crystal & system & theory & remark & result \\
\hline
thermal ALD of CoSi on Co/Si-terminated CoSi(100) from Co2(CO)8, then SiHCl3, then H2 & doses: 10 Pa for 2 s then 100 Pa for 10 s then 100 Pa for 10 s, with 5 s purges & a mean-field microkinetic model on r2SCAN+rVV10//rev-vdW-DF2 (worse than guessing on published processes) & this model missed its lab check; growth from the precursor alone may be false; the model has no sink for the precursor's carbon, so any that stays limits growth; the slab's lower magnetic state isn't used; no growth of CoSi, with solid SiC favoured; that may be false, as this functional puts deposition too far uphill; not yet steady & net Co gain per ALD cycle at a substrate temperature of 100 °C 0.00 atoms/nm²; net Si gain per ALD cycle at a substrate temperature of 100 °C 0.028 atoms/nm² \\
thermal atomic layer deposition of CoSi$_{2}$ on the silicon-terminated (111) surface of CoSi$_{2}$ from Co(1,4-diisopropyl-1,4-diazabutadiene)2 followed by SiH$_{2}$Cl$_{2}$ & doses: 10 Pa for 2 s then 100 Pa for 10 s, with 5 s purges, iPr-dad: 1,4-diisopropyl-1,4-diazabutadiene & a mean-field microkinetic model on RPBE//rev-vdW-DF2 (worse than guessing on published processes) & this model missed its lab check; growth from the precursor alone may be false; the model has no sink for the precursor's carbon, so any that stays limits growth; some by-products' volatility is assumed; no growth of CoSi2; that may be false, as this functional puts deposition too far uphill & net Co gain per ALD cycle at a substrate temperature of 100 °C 0.00 atoms/nm²; net Si gain per ALD cycle at a substrate temperature of 100 °C 0.00 atoms/nm²; net Co gain per ALD cycle at a substrate temperature of 200 °C 0.00 atoms/nm²; net Si gain per ALD cycle at a substrate temperature of 200 °C 0.00 atoms/nm²; net Co gain per ALD cycle at a substrate temperature of 300 °C 0.00 atoms/nm²; net Si gain per ALD cycle at a substrate temperature of 300 °C 0.00 atoms/nm² \\